First-principles data

At the r²SCAN level, Sc5Ta2N8 [Cmcm] shows a net magnetic moment of 0.00 μB/atom.

According to r2SCAN+rVV10, In1 Sb1 Te3 [Pnma] has a net magnetic moment of 0.00 μB/atom.

According to r²SCAN, Ti2GaGe2Sb [Cmcm] has a net magnetic moment of 0.00 μB/atom.

At the r2SCAN+rVV10 level, Ag1 Cs1 Hf1 S1 Se2 [P21/m] shows a net magnetic moment of 0.00 μB/atom.

At the r2SCAN+rVV10 level, Ba1 Ge1 La2 Se2 [Cmcm] shows a net magnetic moment of 0.00 μB/atom.

According to HSE, Ac2S3 [I-42d] has a net magnetic moment of 0.00 μB/atom.

At the r2SCAN+rVV10 level, Bi1 Ru4 Zr3 [R-3m] shows a net magnetic moment of 0.12 μB/atom.

At the r2SCAN+rVV10 level, Ba3 Sn1 Te5 [I4/mcm] shows a net magnetic moment of 0.00 μB/atom.

At the HSE level, Ca6 Ga18 In1 La5 O6 S36 [P1] shows a net magnetic moment of 0.00 μB/atom.

At the r²SCAN level, wurtzite aluminum arsenide [P63mc] shows a net magnetic moment of 0.00 μB/atom.

According to HSE, double perovskite strontium aluminum niobate has a net magnetic moment of 0.00 μB/atom.

At the HSE level, As5 La3 O12 [R3] shows a net magnetic moment of 0.00 μB/atom.

At the r2SCAN+rVV10 level, Ga32 Mo1 Sb16 Sn7 Te8 [P-42m] shows a net magnetic moment of 0.00 μB/atom.

According to r²SCAN, Bi2 Pd5 [C2/m] has a net magnetic moment of 0.00 μB/atom.

According to r²SCAN, Cu6 La1 O24 Ti8 [Pmmm] (remark: the magnetic order is undecided) has a net magnetic moment of 0.03 μB/atom.

According to r²SCAN, Ag1 La1 Sr1 Te3 [Pnma] has a net magnetic moment of 0.00 μB/atom.